La₄Pb₃ (I4̄3d), structure optimized with r2SCAN by DFT (r2SCAN) (remark: its Fermi surface is small, so slight doping could change this greatly; it has a gap, or nearly one, in some functional, so may be no metal) → ρλ at constant λ 670 ×10⁻¹⁶ Ω m²
MgRuSn₄ (I4/mcm), structure optimized with r2SCAN by hybrid DFT (HSE06) → (ρ₀λ)_a, constant mean free path 79.6 ×10⁻¹⁶ Ω m², ρ₀λ product along c (constant mean free path approximation) 24.4 ×10⁻¹⁶ Ω m², resistivity × mean free path (constant MFP, based on direction-averaged conductivity) 45.3 ×10⁻¹⁶ Ω m²
Ir₃Si (I4/mcm), structure optimized with r2SCAN by DFT (r2SCAN) → (ρ₀λ)_a, constant mean free path 19.1 ×10⁻¹⁶ Ω m², ρ₀λ product along c (constant mean free path approximation) 18.4 ×10⁻¹⁶ Ω m², resistivity × mean free path (constant MFP, based on direction-averaged conductivity) 18.8 ×10⁻¹⁶ Ω m²
LaAg₃Al₂ (P6/mmm), structure optimized with r2SCAN by DFT (PBEsol) → (ρ₀λ)_a, constant mean free path 16.8 ×10⁻¹⁶ Ω m², ρ₀λ product along c (constant mean free path approximation) 11.1 ×10⁻¹⁶ Ω m², resistivity × mean free path (constant MFP, based on direction-averaged conductivity) 14.4 ×10⁻¹⁶ Ω m²
BaPb₃ (R3̄m), structure optimized with r2SCAN by DFT (PBEsol) → (ρ₀λ)_a, constant mean free path 32.5 ×10⁻¹⁶ Ω m², ρ₀λ product along c (constant mean free path approximation) 12.7 ×10⁻¹⁶ Ω m², resistivity × mean free path (constant MFP, based on direction-averaged conductivity) 21.3 ×10⁻¹⁶ Ω m²
YCoC₂ (Amm2), r2SCAN-optimized geometry with lattice parameters a < b < c by DFT (r2SCAN) → (ρ₀λ)_a, constant mean free path 21.2 ×10⁻¹⁶ Ω m², ρλ along the b axis at constant λ 32.9 ×10⁻¹⁶ Ω m², ρ₀λ product along c (constant mean free path approximation) 33.5 ×10⁻¹⁶ Ω m², resistivity × mean free path (constant MFP, based on direction-averaged conductivity) 28.0 ×10⁻¹⁶ Ω m²
La₃MgBi₅ (P6₃/mcm), structure optimized with r2SCAN by DFT (r2SCAN) (remark: without dispersion, so weakly bound layers or chains may lie too far apart) → (ρ₀λ)_a, constant mean free path 37.9 ×10⁻¹⁶ Ω m², ρ₀λ product along c (constant mean free path approximation) 22.4 ×10⁻¹⁶ Ω m², resistivity × mean free path (constant MFP, based on direction-averaged conductivity) 30.8 ×10⁻¹⁶ Ω m²
B19 WIr (Pmma) by TASK (remark: not checked against measurements) → (ρ₀λ)_a, constant mean free path 6.88 ×10⁻¹⁶ Ω m², ρλ along the b axis at constant λ 6.83 ×10⁻¹⁶ Ω m², ρ₀λ product along c (constant mean free path approximation) 9.16 ×10⁻¹⁶ Ω m², direction-averaged ρ₀λ product (constant mean free path approximation) 7.48 ×10⁻¹⁶ Ω m²
ZrSb2 (Pnnm), r2SCAN structure, axes c < a < b by r²SCAN with spin–orbit coupling → (ρ₀λ)_a, constant mean free path 141 ×10⁻¹⁶ Ω m², ρλ along the b axis at constant λ 59.3 ×10⁻¹⁶ Ω m², ρ₀λ product along c (constant mean free path approximation) 87.2 ×10⁻¹⁶ Ω m², resistivity × mean free path (constant MFP, based on direction-averaged conductivity) 84.7 ×10⁻¹⁶ Ω m²
triclinic IrTe₂, r2SCAN-optimized geometry with lattice parameters a < b < c by r²SCAN with spin–orbit coupling (remark: without dispersion, so weakly bound layers or chains may lie too far apart) → resistivity × mean free path (constant MFP, based on direction-averaged conductivity) 31.4 ×10⁻¹⁶ Ω m²
Zr₅CuBi₃ (P6₃/mcm), structure optimized with r2SCAN by DFT (r2SCAN) → (ρ₀λ)_a, constant mean free path 42.2 ×10⁻¹⁶ Ω m², ρ₀λ product along c (constant mean free path approximation) 13.2 ×10⁻¹⁶ Ω m², resistivity × mean free path (constant MFP, based on direction-averaged conductivity) 24.3 ×10⁻¹⁶ Ω m²
Zr3Au2Al (Fd-3m), r2SCAN structure by hybrid DFT (HSE06) → ρλ at constant λ 32.6 ×10⁻¹⁶ Ω m²
LaRh₂Ge₂ (I4/mmm), structure optimized with r2SCAN by LAK → (ρ₀λ)_a, constant mean free path 23.1 ×10⁻¹⁶ Ω m², ρ₀λ product along c (constant mean free path approximation) 10.9 ×10⁻¹⁶ Ω m², resistivity × mean free path (constant MFP, based on direction-averaged conductivity) 16.8 ×10⁻¹⁶ Ω m²
face-centered cubic Rh by RPBE (remark: not checked against measurements) → ρλ at constant λ 3.31 ×10⁻¹⁶ Ω m²
B20 PdAl by DFT (r2SCAN) (remark: not checked against measurements) → ρλ at constant λ 18.4 ×10⁻¹⁶ Ω m²
LiPd2Sn (Fm-3m) by DFT (PBEsol) (remark: not checked against measurements; the phonons aren't converged; the lattice has imaginary phonons at 295 K in one or more functionals) → ρλ at constant λ 8.17 ×10⁻¹⁶ Ω m²
Ti₂GeC MAX phase, structure optimized with r2SCAN by LAK → (ρ₀λ)_a, constant mean free path 11.4 ×10⁻¹⁶ Ω m², ρ₀λ product along c (constant mean free path approximation) 15.2 ×10⁻¹⁶ Ω m², resistivity × mean free path (constant MFP, based on direction-averaged conductivity) 12.4 ×10⁻¹⁶ Ω m²
Mo₂CoB₂ (Immm) by DFT (PBEsol) (remark: not checked against measurements) → (ρ₀λ)_a, constant mean free path 10.4 ×10⁻¹⁶ Ω m², ρλ along the b axis at constant λ 8.75 ×10⁻¹⁶ Ω m², ρ₀λ product along c (constant mean free path approximation) 13.8 ×10⁻¹⁶ Ω m², direction-averaged ρ₀λ product (constant mean free path approximation) 10.6 ×10⁻¹⁶ Ω m²
HfNiSi (Pnma), relaxed using the r2SCAN functional, b the shortest axis and c the longest by hybrid DFT (HSE06) (remark: its Fermi surface is small, so slight doping could change this greatly) → (ρ₀λ)_a, constant mean free path 197 ×10⁻¹⁶ Ω m², ρλ along the b axis at constant λ 106 ×10⁻¹⁶ Ω m², ρ₀λ product along c (constant mean free path approximation) 186 ×10⁻¹⁶ Ω m², resistivity × mean free path (constant MFP, based on direction-averaged conductivity) 151 ×10⁻¹⁶ Ω m²
LaPdIn₂ (Cmcm), r²SCAN meta-GGA geometry, axes labelled b, c, a from longest to shortest by LAK → (ρ₀λ)_a, constant mean free path 18.6 ×10⁻¹⁶ Ω m², ρλ along the b axis at constant λ 17.1 ×10⁻¹⁶ Ω m², ρ₀λ product along c (constant mean free path approximation) 17.7 ×10⁻¹⁶ Ω m², resistivity × mean free path (constant MFP, based on direction-averaged conductivity) 17.8 ×10⁻¹⁶ Ω m²
RbTe₂O₆ (Fd3̄m), structure optimized with r2SCAN by DFT (r2SCAN) (remark: its Fermi surface is small, so slight doping could change this greatly) → ρλ at constant λ 151 ×10⁻¹⁶ Ω m²
Ta₆Ga₅ (P6₃/mmc), structure optimized with r2SCAN by hybrid DFT (HSE06) → (ρ₀λ)_a, constant mean free path 23.7 ×10⁻¹⁶ Ω m², ρ₀λ product along c (constant mean free path approximation) 18.7 ×10⁻¹⁶ Ω m², resistivity × mean free path (constant MFP, based on direction-averaged conductivity) 21.8 ×10⁻¹⁶ Ω m²
211 MAX phase Ta₂AlC, structure optimized with r2SCAN by LAK → (ρ₀λ)_a, constant mean free path 10.5 ×10⁻¹⁶ Ω m², ρ₀λ product along c (constant mean free path approximation) 48.5 ×10⁻¹⁶ Ω m², resistivity × mean free path (constant MFP, based on direction-averaged conductivity) 14.2 ×10⁻¹⁶ Ω m²
Pd₅GaAs (P4/mmm), structure optimized with r2SCAN by hybrid DFT (HSE06) → (ρ₀λ)_a, constant mean free path 41.7 ×10⁻¹⁶ Ω m², ρ₀λ product along c (constant mean free path approximation) 34.9 ×10⁻¹⁶ Ω m², resistivity × mean free path (constant MFP, based on direction-averaged conductivity) 39.1 ×10⁻¹⁶ Ω m²
beta-TiCu₄, relaxed using the r2SCAN functional, b the shortest axis and c the longest by DFT (PBEsol) → (ρ₀λ)_a, constant mean free path 17.2 ×10⁻¹⁶ Ω m², ρλ along the b axis at constant λ 12.8 ×10⁻¹⁶ Ω m², ρ₀λ product along c (constant mean free path approximation) 18.0 ×10⁻¹⁶ Ω m², resistivity × mean free path (constant MFP, based on direction-averaged conductivity) 15.6 ×10⁻¹⁶ Ω m²
Chevrel-phase YMo₆S₈, structure optimized with r2SCAN by hybrid DFT (HSE06) → (ρ₀λ)_a, constant mean free path 108 ×10⁻¹⁶ Ω m², ρ₀λ product along c (constant mean free path approximation) 22.6 ×10⁻¹⁶ Ω m², resistivity × mean free path (constant MFP, based on direction-averaged conductivity) 47.8 ×10⁻¹⁶ Ω m²
C49 TiSi2 (Cmcm) by LAK (remark: not checked against measurements) → (ρ₀λ)_a, constant mean free path 18.7 ×10⁻¹⁶ Ω m², ρλ along the b axis at constant λ 43.4 ×10⁻¹⁶ Ω m², ρ₀λ product along c (constant mean free path approximation) 17.7 ×10⁻¹⁶ Ω m², direction-averaged ρ₀λ product (constant mean free path approximation) 22.6 ×10⁻¹⁶ Ω m²
LiAu₃Sn₄ (P6₃mc), structure optimized with r2SCAN by DFT (r2SCAN) → (ρ₀λ)_a, constant mean free path 16.5 ×10⁻¹⁶ Ω m², ρ₀λ product along c (constant mean free path approximation) 35.7 ×10⁻¹⁶ Ω m², resistivity × mean free path (constant MFP, based on direction-averaged conductivity) 20.1 ×10⁻¹⁶ Ω m²
CaGa (Cmcm), r²SCAN meta-GGA geometry, axes labelled b, c, a from longest to shortest by DFT (r2SCAN) (remark: the lattice has imaginary phonons at 295 K in one or more functionals) → (ρ₀λ)_a, constant mean free path 9.49 ×10⁻¹⁶ Ω m², ρλ along the b axis at constant λ 37.1 ×10⁻¹⁶ Ω m², ρ₀λ product along c (constant mean free path approximation) 31.9 ×10⁻¹⁶ Ω m², resistivity × mean free path (constant MFP, based on direction-averaged conductivity) 18.3 ×10⁻¹⁶ Ω m²
LuPt₂Si₂ (I4/mmm), structure optimized with r2SCAN by r²SCAN with spin–orbit coupling → (ρ₀λ)_a, constant mean free path 13.5 ×10⁻¹⁶ Ω m², ρ₀λ product along c (constant mean free path approximation) 10.3 ×10⁻¹⁶ Ω m², resistivity × mean free path (constant MFP, based on direction-averaged conductivity) 12.2 ×10⁻¹⁶ Ω m²
SrCd₂Ge₂ (I4/mmm), structure optimized with r2SCAN by DFT (PBEsol) → (ρ₀λ)_a, constant mean free path 23.2 ×10⁻¹⁶ Ω m², ρ₀λ product along c (constant mean free path approximation) 12.3 ×10⁻¹⁶ Ω m², resistivity × mean free path (constant MFP, based on direction-averaged conductivity) 17.9 ×10⁻¹⁶ Ω m²
LaTe₃ (Cmcm), r²SCAN meta-GGA geometry, axes labelled b, c, a from longest to shortest by r²SCAN with spin–orbit coupling (remark: without dispersion, so weakly bound layers or chains may lie too far apart) → (ρ₀λ)_a, constant mean free path 15.1 ×10⁻¹⁶ Ω m², ρλ along the b axis at constant λ 6670 ×10⁻¹⁶ Ω m², ρ₀λ product along c (constant mean free path approximation) 15.1 ×10⁻¹⁶ Ω m², resistivity × mean free path (constant MFP, based on direction-averaged conductivity) 22.6 ×10⁻¹⁶ Ω m²